Relaxed structures from a DFT study of the etch step (*N)2(*NH)Si(OH) + HCl(g) → (*N)2SiCl(OH)···*NH2 (HCl adding across the Si-N back bond (to *NH)) on β-Si3N4(0001) with 6.0 NH2 and 6.0 NH per nm²

They can include metastable forms, forms that only their symmetry keeps from distorting, and reference structures, such as a clean host or a free molecule. Many lattices were held, and may come from another functional. Learned potentials proposed many of the starting structures, and made any amorphous part.

A slab (1 Cl, 45 H, 68 N, 1 O and 45 Si atoms), relaxed in r2SCAN+rVV10 with the first 60 atoms held:
160
Lattice="13.1581 0 0 -6.5791 11.3953 0 0 0 25" pbc="T T F"
H 10.907 0.976 6
H 6.859 1.361 6
H 1.971 1.461 6
H 4.328 4.775 6
H 0.28 5.159 6
H 8.55 5.26 6
H -2.251 8.573 6
H 6.859 8.958 6
H 1.971 9.058 6
H 4.546 1.866 6.36
H -0.657 2.727 6.36
H 9.269 3.005 6.359
H -2.033 5.664 6.36
H 5.922 6.525 6.36
H 2.689 6.803 6.359
H 4.546 9.463 6.36
H -0.657 10.323 6.36
H -3.89 10.602 6.359
N 8.772 0 7.197
Si 10.487 0.212 7.197
Si 7.731 1.379 7.197
Si 1.52 2.207 7.197
N -0.203 2.392 7.197
N 4.609 2.426 7.197
N 8.752 2.779 7.197
N 2.193 3.798 7.197
Si 3.908 4.011 7.197
Si 1.152 5.177 7.197
Si 8.099 6.006 7.197
N -1.97 6.225 7.197
N 6.376 6.191 7.197
N 2.173 6.577 7.197
N -4.386 7.597 7.197
Si -2.672 7.809 7.197
Si 7.731 8.975 7.197
Si 1.52 9.804 7.197
N -0.203 9.989 7.197
N 4.609 10.023 7.197
N -4.406 10.375 7.197
N 4.386 0 8.649
N 10.985 1.02 8.649
N 1.97 1.372 8.649
N 6.783 1.406 8.649
Si 5.059 1.591 8.649
Si -1.152 2.42 8.649
Si 9.251 3.586 8.649
N -2.193 3.799 8.649
N 4.406 4.818 8.649
N 0.203 5.205 8.649
N 8.549 5.171 8.649
Si -1.52 5.389 8.649
Si 5.427 6.218 8.649
Si 2.672 7.384 8.649
N 4.386 7.597 8.649
N -2.173 8.617 8.649
N 1.97 8.969 8.649
N 6.782 9.003 8.649
Si 5.059 9.188 8.649
Si -1.152 10.017 8.649
Si -3.908 11.183 8.649
N 8.772 0 10.12
Si 10.493 0.2 10.103
Si 7.743 1.39 10.1
Si 1.497 2.209 10.095
N -0.225 2.394 10.098
N 4.618 2.415 10.093
N 8.76 2.796 10.097
N 2.191 3.799 10.132
Si 3.908 3.995 10.083
Si 1.156 5.194 10.105
Si 8.088 6.004 10.102
N -1.959 6.209 10.097
N 6.361 6.184 10.097
N 2.186 6.589 10.101
N 8.77 7.592 10.118
Si -2.669 7.794 10.099
Si 7.737 8.983 10.108
Si 1.509 9.804 10.109
N -0.218 9.986 10.09
N 4.622 10.012 10.099
N -4.402 10.389 10.092
N 1.947 1.383 11.544
Si 5.087 1.571 11.541
N 4.41 4.799 11.546
Si 5.415 6.22 11.548
N -2.184 8.6 11.548
Si -1.17 9.996 11.543
Si -3.91 11.207 11.541
N 4.385 -0.001 11.624
N 10.985 0.997 11.56
N 6.798 1.426 11.553
Si -1.174 2.403 11.562
Si 9.238 3.602 11.565
N 0.221 5.212 11.564
N 8.517 5.175 11.563
Si -1.504 5.385 11.563
Si 2.671 7.414 11.56
N 4.392 7.601 11.628
N 1.951 8.979 11.566
N 6.808 9.018 11.571
Si 5.088 9.188 11.561
N 10.96 3.799 11.656
N -0.167 2.415 12.947
N 4.547 2.429 12.93
N 8.737 2.727 12.948
Si 3.846 3.972 12.925
N -2.013 6.259 12.94
N 2.209 6.503 12.932
N -0.18 10.008 12.919
N 4.566 10.044 12.939
Si 10.473 0.212 13.027
Si 7.726 1.347 13.021
Si 1.517 2.2 13.011
Si 1.141 5.18 13.036
Si 8.108 6.021 13.024
N 6.395 6.197 12.957
Si -2.693 7.826 13.018
Si 1.508 9.805 13.049
N -4.383 10.365 12.953
N 8.757 7.605 13.144
Si 7.738 8.998 13.058
N 2.195 11.387 13.144
N 2.18 3.793 13.195
H 4.134 1.787 13.605
H 9.5 2.667 13.626
H -0.509 3.083 13.639
H -2.423 5.631 13.634
H -3.582 10.226 13.579
H -0.539 10.643 13.63
H 5.983 6.782 13.687
H 2.68 6.82 13.779
H 4.491 9.44 13.755
H 1.93 0.406 14.17
O 2.039 1.368 14.324
H 5.583 4.726 14.321
N 10.897 1.108 14.438
N 6.732 1.242 14.423
N 0.161 5.115 14.443
N 8.658 5.201 14.434
N -2.291 8.743 14.417
N 4.566 4.673 14.458
H 11.873 1.309 14.607
H 8.417 4.229 14.563
H -0.521 5.844 14.594
H -1.328 8.948 14.64
N 1.742 9.038 14.553
N 6.948 9.16 14.556
H 6.072 1.967 14.651
H 1.232 8.174 14.682
H 6.425 10.018 14.681
H 4.314 5.659 14.792
H 6.423 8.414 15.002
H 2.655 8.917 14.98
H 7.16 0.833 15.243
H 4.356 4.044 15.232
H -2.847 8.556 15.241
H 10.436 0.796 15.283
H 0.631 4.85 15.299
H 8.604 5.728 15.296
Cl 4.368 7.413 15.559

A slab (44 H, 68 N, 1 O and 45 Si atoms), relaxed in r2SCAN+rVV10 with the first 60 atoms held:
158
Lattice="13.1581 0 0 -6.5791 11.3953 0 0 0 25" pbc="T T F"
H 10.907 0.976 6
H 6.859 1.361 6
H 1.971 1.461 6
H 4.328 4.775 6
H 0.28 5.159 6
H 8.55 5.26 6
H -2.251 8.573 6
H 6.859 8.958 6
H 1.971 9.058 6
H 4.546 1.866 6.36
H -0.657 2.727 6.36
H 9.269 3.005 6.359
H -2.033 5.664 6.36
H 5.922 6.525 6.36
H 2.689 6.803 6.359
H 4.546 9.463 6.36
H -0.657 10.323 6.36
H -3.89 10.602 6.359
N 8.772 0 7.197
Si 10.487 0.212 7.197
Si 7.731 1.379 7.197
Si 1.52 2.207 7.197
N -0.203 2.392 7.197
N 4.609 2.426 7.197
N 8.752 2.779 7.197
N 2.193 3.798 7.197
Si 3.908 4.011 7.197
Si 1.152 5.177 7.197
Si 8.099 6.006 7.197
N -1.97 6.225 7.197
N 6.376 6.191 7.197
N 2.173 6.577 7.197
N -4.386 7.597 7.197
Si -2.672 7.809 7.197
Si 7.731 8.975 7.197
Si 1.52 9.804 7.197
N -0.203 9.989 7.197
N 4.609 10.023 7.197
N -4.406 10.375 7.197
N 4.386 0 8.649
N 10.985 1.02 8.649
N 1.97 1.372 8.649
N 6.783 1.406 8.649
Si 5.059 1.591 8.649
Si -1.152 2.42 8.649
Si 9.251 3.586 8.649
N -2.193 3.799 8.649
N 4.406 4.818 8.649
N 0.203 5.205 8.649
N 8.549 5.171 8.649
Si -1.52 5.389 8.649
Si 5.427 6.218 8.649
Si 2.672 7.384 8.649
N 4.386 7.597 8.649
N -2.173 8.617 8.649
N 1.97 8.969 8.649
N 6.782 9.003 8.649
Si 5.059 9.188 8.649
Si -1.152 10.017 8.649
Si -3.908 11.183 8.649
N 8.772 0 10.131
Si 10.494 0.2 10.102
Si 7.739 1.391 10.102
Si 1.504 2.21 10.096
N -0.22 2.393 10.094
N 4.618 2.412 10.095
N 8.759 2.794 10.095
N 2.193 3.799 10.128
Si 3.914 3.999 10.103
Si 1.16 5.189 10.102
Si 8.084 6.006 10.102
N -1.962 6.212 10.095
N 6.359 6.19 10.095
N 2.182 6.59 10.094
N -4.387 7.597 10.13
Si -2.666 7.797 10.101
Si 7.738 8.987 10.102
Si 1.507 9.804 10.102
N -0.218 9.989 10.093
N 4.618 10.01 10.094
N -4.394 10.386 10.095
N 1.949 1.374 11.542
N 10.992 1.002 11.556
N 6.795 1.42 11.556
Si 5.076 1.586 11.556
Si -1.162 2.408 11.557
Si 9.246 3.604 11.556
N -2.193 3.798 11.647
N 4.412 4.798 11.559
N 0.217 5.217 11.555
N 8.532 5.178 11.557
Si -1.502 5.384 11.555
Si 5.415 6.205 11.558
Si 2.668 7.399 11.557
N 4.387 7.597 11.645
N -2.17 8.601 11.555
N 1.953 8.973 11.555
N 6.798 9.03 11.559
Si 5.074 9.185 11.556
Si -1.16 10.004 11.554
Si -3.909 11.202 11.551
N -2.191 11.393 11.647
N -0.156 2.417 12.939
N 4.553 2.447 12.938
N 8.754 2.727 12.937
N 6.422 6.225 12.938
N -2.013 6.25 12.937
N 2.173 6.52 12.936
N -0.155 10.015 12.936
N 4.559 10.048 12.938
Si 10.478 0.228 13.02
Si 7.725 1.364 13.019
Si 1.535 2.213 13.005
Si 3.893 4.023 13.022
Si 1.143 5.159 13.021
Si 8.117 6.015 13.018
Si -2.677 7.819 13.016
Si 7.722 8.967 13.024
Si 1.54 9.806 13.018
N -4.394 10.341 12.965
N 8.772 0.001 13.182
N 2.19 3.793 13.175
N -4.383 7.607 13.178
H 4.176 1.816 13.642
H 9.514 2.678 13.618
H -0.493 3.098 13.621
H -2.424 5.618 13.625
H 2.926 6.478 13.625
H 6.083 6.904 13.621
H 4.134 9.414 13.616
H -3.586 10.197 13.58
H -0.493 10.698 13.616
H 1.906 0.399 14.136
O 2.025 1.355 14.316
N 10.917 1.13 14.425
N 6.722 1.296 14.426
N 4.333 4.919 14.429
N 0.146 5.08 14.425
N 8.679 5.184 14.424
N -2.244 8.736 14.416
N 6.716 8.899 14.425
N 2.101 8.975 14.424
H 6.037 9.641 14.535
H 11.897 1.332 14.571
H 6.07 2.055 14.572
H 8.373 4.229 14.551
H 5.312 5.134 14.561
H -0.509 5.829 14.596
H 1.787 8.026 14.572
H -1.265 8.949 14.554
H 10.471 0.825 15.28
H 7.216 1.068 15.279
H 3.907 4.58 15.283
H 0.619 4.787 15.269
H 8.605 5.714 15.282
H -2.685 8.433 15.275
H 7.219 8.736 15.288
H 2.07 9.516 15.279

A slab (1 Cl, 45 H, 68 N, 1 O and 45 Si atoms), relaxed in r2SCAN+rVV10 with the first 60 atoms held:
160
Lattice="13.1581 0 0 -6.5791 11.3953 0 0 0 25" pbc="T T F"
H 10.907 0.976 6
H 6.859 1.361 6
H 1.971 1.461 6
H 4.328 4.775 6
H 0.28 5.159 6
H 8.55 5.26 6
H -2.251 8.573 6
H 6.859 8.958 6
H 1.971 9.058 6
H 4.546 1.866 6.36
H -0.657 2.727 6.36
H 9.269 3.005 6.359
H -2.033 5.664 6.36
H 5.922 6.525 6.36
H 2.689 6.803 6.359
H 4.546 9.463 6.36
H -0.657 10.323 6.36
H -3.89 10.602 6.359
N 8.772 0 7.197
Si 10.487 0.212 7.197
Si 7.731 1.379 7.197
Si 1.52 2.207 7.197
N -0.203 2.392 7.197
N 4.609 2.426 7.197
N 8.752 2.779 7.197
N 2.193 3.798 7.197
Si 3.908 4.011 7.197
Si 1.152 5.177 7.197
Si 8.099 6.006 7.197
N -1.97 6.225 7.197
N 6.376 6.191 7.197
N 2.173 6.577 7.197
N -4.386 7.597 7.197
Si -2.672 7.809 7.197
Si 7.731 8.975 7.197
Si 1.52 9.804 7.197
N -0.203 9.989 7.197
N 4.609 10.023 7.197
N -4.406 10.375 7.197
N 4.386 0 8.649
N 10.985 1.02 8.649
N 1.97 1.372 8.649
N 6.783 1.406 8.649
Si 5.059 1.591 8.649
Si -1.152 2.42 8.649
Si 9.251 3.586 8.649
N -2.193 3.799 8.649
N 4.406 4.818 8.649
N 0.203 5.205 8.649
N 8.549 5.171 8.649
Si -1.52 5.389 8.649
Si 5.427 6.218 8.649
Si 2.672 7.384 8.649
N 4.386 7.597 8.649
N -2.173 8.617 8.649
N 1.97 8.969 8.649
N 6.782 9.003 8.649
Si 5.059 9.188 8.649
Si -1.152 10.017 8.649
Si -3.908 11.183 8.649
N 8.775 -0.001 10.133
Si 10.492 0.198 10.09
Si 7.736 1.391 10.105
Si 1.506 2.209 10.095
N -0.22 2.395 10.093
N 4.615 2.411 10.094
N 8.764 2.79 10.101
N 2.192 3.797 10.125
Si 3.913 3.997 10.102
Si 1.16 5.189 10.101
Si 8.085 6.005 10.107
N -1.96 6.216 10.091
N 6.359 6.186 10.096
N 2.181 6.591 10.094
N 8.77 7.597 10.126
Si -2.667 7.799 10.1
Si 7.739 8.986 10.101
Si 1.505 9.802 10.104
N -0.218 9.99 10.094
N 4.618 10.009 10.096
N -4.398 10.387 10.095
N 1.929 1.369 11.546
Si -1.164 2.428 11.547
N 11.002 1.004 11.551
N 6.791 1.408 11.555
Si 5.073 1.583 11.554
Si 9.246 3.609 11.565
N -2.191 3.809 11.638
N 4.403 4.794 11.559
N 0.218 5.217 11.554
N 8.537 5.182 11.562
Si -1.501 5.396 11.553
Si 5.416 6.193 11.56
Si 2.666 7.397 11.559
N 4.386 7.589 11.645
N -2.17 8.604 11.551
N 1.95 8.971 11.56
N 6.796 9.03 11.558
Si 5.078 9.17 11.551
Si -1.165 10.007 11.556
Si -3.916 11.199 11.554
N -2.199 11.394 11.642
Si 10.432 0.186 12.947
N 4.535 2.44 12.929
N 8.763 2.71 12.927
N 6.422 6.201 12.936
N -2.005 6.258 12.937
N 2.172 6.526 12.944
N -0.167 10.02 12.942
N 4.548 10.031 12.938
Si 7.705 1.375 13.035
Si 1.529 2.213 13.008
N -0.182 2.438 12.963
Si 3.886 4.018 13.026
Si 1.142 5.167 13.024
Si 8.116 6.007 13.037
Si -2.678 7.824 13.015
Si 7.723 8.957 13.023
Si 1.521 9.797 13.026
N -4.404 10.341 12.968
N 8.761 -0.001 13.169
N 2.178 3.793 13.166
N -4.382 7.606 13.155
H -0.44 3.237 13.558
H -2.432 5.624 13.615
H 2.928 6.476 13.63
H 6.068 6.846 13.643
H 4.077 9.395 13.588
H -3.594 10.191 13.582
H -0.489 10.708 13.629
H 4.192 1.812 13.652
H 9.218 2.949 13.808
H 1.904 0.388 14.125
H 11.995 1.467 14.148
O 1.989 1.347 14.317
N 11.13 0.959 14.439
N 6.714 1.293 14.436
N 4.319 4.911 14.433
N 0.133 5.056 14.412
N -2.263 8.746 14.412
N 6.716 8.858 14.416
N 2.108 8.992 14.433
H 6.049 2.051 14.52
N 8.696 5.255 14.457
H 6 9.556 14.545
H 5.303 5.085 14.593
H -0.55 5.775 14.597
H 1.81 8.039 14.588
H -1.292 8.973 14.57
H 8.466 4.34 14.828
H 10.481 1.61 15.011
H 11.4 0.231 15.098
H 8.913 5.875 15.224
H 7.307 1.3 15.268
H 3.869 4.585 15.28
H 0.566 4.71 15.257
H -2.724 8.471 15.269
H 7.184 8.632 15.283
H 2.032 9.542 15.281
Cl 9.318 2.515 16.191

A slab (1 Cl, 45 H, 68 N, 1 O and 45 Si atoms), relaxed in r2SCAN+rVV10 with the first 60 atoms held:
160
Lattice="13.1581 0 0 -6.5791 11.3953 0 0 0 25" pbc="T T F"
H 10.907 0.976 6
H 6.859 1.361 6
H 1.971 1.461 6
H 4.328 4.775 6
H 0.28 5.159 6
H 8.55 5.26 6
H -2.251 8.573 6
H 6.859 8.958 6
H 1.971 9.058 6
H 4.546 1.866 6.36
H -0.657 2.727 6.36
H 9.269 3.005 6.359
H -2.033 5.664 6.36
H 5.922 6.525 6.36
H 2.689 6.803 6.359
H 4.546 9.463 6.36
H -0.657 10.323 6.36
H -3.89 10.602 6.359
N 8.772 0 7.197
Si 10.487 0.212 7.197
Si 7.731 1.379 7.197
Si 1.52 2.207 7.197
N -0.203 2.392 7.197
N 4.609 2.426 7.197
N 8.752 2.779 7.197
N 2.193 3.798 7.197
Si 3.908 4.011 7.197
Si 1.152 5.177 7.197
Si 8.099 6.006 7.197
N -1.97 6.225 7.197
N 6.376 6.191 7.197
N 2.173 6.577 7.197
N -4.386 7.597 7.197
Si -2.672 7.809 7.197
Si 7.731 8.975 7.197
Si 1.52 9.804 7.197
N -0.203 9.989 7.197
N 4.609 10.023 7.197
N -4.406 10.375 7.197
N 4.386 0 8.649
N 10.985 1.02 8.649
N 1.97 1.372 8.649
N 6.783 1.406 8.649
Si 5.059 1.591 8.649
Si -1.152 2.42 8.649
Si 9.251 3.586 8.649
N -2.193 3.799 8.649
N 4.406 4.818 8.649
N 0.203 5.205 8.649
N 8.549 5.171 8.649
Si -1.52 5.389 8.649
Si 5.427 6.218 8.649
Si 2.672 7.384 8.649
N 4.386 7.597 8.649
N -2.173 8.617 8.649
N 1.97 8.969 8.649
N 6.782 9.003 8.649
Si 5.059 9.188 8.649
Si -1.152 10.017 8.649
Si -3.908 11.183 8.649
Si 10.492 0.2 10.102
Si 7.738 1.39 10.102
Si 1.508 2.209 10.103
N -0.22 2.387 10.098
N 4.618 2.417 10.092
N 8.76 2.793 10.096
N 2.191 3.8 10.116
Si 3.911 4.001 10.1
Si 1.159 5.189 10.099
Si 8.082 6.003 10.104
N -1.966 6.209 10.096
N 6.359 6.19 10.096
N 2.176 6.593 10.094
N -4.384 7.594 10.134
Si -2.668 7.794 10.088
Si 7.734 8.985 10.103
Si 1.508 9.804 10.102
N -0.219 9.991 10.094
N 4.613 10.009 10.092
N -4.394 10.383 10.097
N 2.192 11.394 10.13
N 0.21 5.222 11.549
N -2.16 8.602 11.548
Si -1.165 10.024 11.546
N 4.387 0.008 11.638
N 10.983 0.999 11.557
N 1.963 1.381 11.552
N 6.794 1.418 11.555
Si 5.073 1.597 11.556
Si -1.156 2.393 11.567
Si 9.248 3.598 11.559
N 4.411 4.801 11.551
N 8.53 5.173 11.561
Si -1.502 5.373 11.552
Si 5.409 6.207 11.557
Si 2.657 7.397 11.561
N 4.375 7.595 11.644
N 1.931 8.968 11.561
N 6.787 8.998 11.55
Si 5.069 9.179 11.552
Si -3.914 11.202 11.558
N -2.189 3.79 11.655
N 4.567 2.457 12.939
N 8.753 2.729 12.944
N -2.025 6.241 12.942
N 6.407 6.217 12.944
N 2.156 6.527 12.943
Si -2.736 7.784 12.939
N 4.544 10.042 12.928
N -4.402 10.306 12.916
Si 10.467 0.221 13.021
Si 7.721 1.373 13.02
Si 1.546 2.204 13.025
N -0.152 2.378 12.953
Si 3.889 4.027 13.015
Si 1.142 5.151 13.011
Si 8.094 5.997 13.025
Si 7.699 8.972 13.028
Si 1.531 9.805 13.025
N -0.186 10.028 12.966
N 2.189 3.8 13.115
N 8.757 -0.001 13.172
N 8.754 7.596 13.172
H 4.18 1.835 13.648
H 9.514 2.671 13.623
H -0.491 3.051 13.642
H -2.489 5.604 13.596
H 2.919 6.462 13.621
H 6.078 6.895 13.636
H 4.147 9.408 13.622
H -0.445 10.825 13.563
H -3.975 10.558 13.809
H -1.161 9.055 14.126
N 10.895 1.12 14.429
N 6.716 1.267 14.416
O 2.122 1.547 14.394
N 4.297 4.928 14.427
N 0.148 5.033 14.413
N 8.683 5.187 14.431
N -2.046 8.58 14.43
N 6.717 8.9 14.437
N 2.076 8.972 14.426
H 6.034 9.645 14.504
H 11.877 1.299 14.589
H 6.029 1.986 14.594
H 8.39 4.229 14.566
H 5.272 5.14 14.589
H -0.553 5.732 14.596
H 1.819 8.003 14.552
H 2.009 0.674 14.811
H -2.668 9.283 14.947
H -1.816 7.867 15.118
H 10.443 0.806 15.279
H 7.185 0.984 15.267
H 3.853 4.583 15.27
H 0.604 4.708 15.255
H 8.577 5.724 15.284
H 7.305 8.93 15.268
H 2.054 9.491 15.293
Cl -3.802 10.41 16.059
